Simulation summary

gas-phase dissociative electron attachment e⁻ + GeH2Me → GeH2⁻ + CH3
functional: PBE0-D3(BJ)//ωB97X-D3(BJ)
remark: not checked against measurements
minimum energy thermochemically required for the reaction at 0 K: 1.07 eV

dissociative ionization of gaseous Ir(PF3) by electron impact yielding Ir⁺ + PF3 + 2 e⁻
functional: r²SCAN-D4//ωB97X-D3(BJ)
remark: not checked against measurements; a ground state's spin is unsure
minimum energy thermochemically required for the reaction at 0 K: 11.67 eV